DFT results

formula	symmetry	functional	volume [Å³/atom]
ZnAt$_2$	P4$_2$/nmc	HSE06+D3	40.6
In2Al5P4As3	R3m	GAM	23.5